Calculated properties

| Formula | Symmetry | System | Functional | Result |
|---|---|---|---|---|
| TiRu2IrAl2 | Cmmm | - | r2SCAN | lattice constant a 4.291 Å; lattice parameter b 12.64 Å; unit-cell edge length c 3.033 Å; ρ 10.02 g/cc; mean nearest-neighbour distance 2.588 Å |
| TiVC | P21/m | - | HSE06 | ΔEf -0.66 eV atom⁻¹ |
| Zn2Sn3O8 | C2/m | - | MACE-MPA-0 (machine-learned potential) | ΔEf -1.66 eV atom⁻¹ |
| Ga3AlN3As | P3m1 | - | HSE06 | electronic DOS in a window of about ±0.2 eV centered on the Fermi energy 0.058 states/eV per atom |
| NaIrSe2 | R-3m | - | r2SCAN | conduction-band effective mass 0.31 m_0 |
| SrCa2As2 | P-3m1 | - | r2SCAN+D3(BJ)-ATM | ΔEf -1.42 eV atom⁻¹ |
| RaSnF6 | R-3 | at p = 6 GPa | SOGGA11-X | theoretical band gap Eg 10.07 eV |
| YSi2NbO8 | I-4m2 | constrained to the LaSi2NbO8 lattice | r2SCAN | mean nearest-neighbour distance 1.749 Å; Y-site bond length averaged over the 8 nearest neighbours 2.342 Å |
| Ga3AlPAs3 | P3m1 | ε_biax = -2% in the (0001) plane | HSE06 | theoretical direct gap Eg,dir 1.894 eV; energy relative to the unstrained structure 10.52 meV per atom; average of the two in-plane principal stresses (tension taken as positive) -3.903 GPa |
| Ca2Cu | I4/mmm | - | r2SCAN | basal-plane ρe-ph at 300 K 15.42 μΩ·cm; e-ph resistivity at 300 K (I ∥ c) 13.41 μΩ·cm; λep 0.293; mean free path of electrons at 300 K 10.05 nm |
| MnNiSi4 | P4/mmm | - | PBEsol | bulk modulus 173 GPa |
| VRhSb | F-43m | at p = 2.5 GPa | MACE-MPA-0 (machine-learned potential) | cell volume per atom 18.4 A^3/atom |
| Cs3RbAu4 | Pm-3m | - | PET-MAD-S 1.6 (machine-learned potential) | cell volume per atom 45.1 A^3/atom |
| ReGa | P213 | - | LDA | electronic DOS in a window of about ±0.2 eV centered on the Fermi energy 0.809 states/eV per atom |
| TaRh | Cmcm | - | PET-MAD-S 1.6 (machine-learned potential) | wavenumber of the lowest-lying optical phonon at the Brillouin zone centre (negative if imaginary) 93.22 1/cm |
| Zn2SSe | P3m1 | - | AM05 | theoretical direct gap Eg,dir 1.646 eV |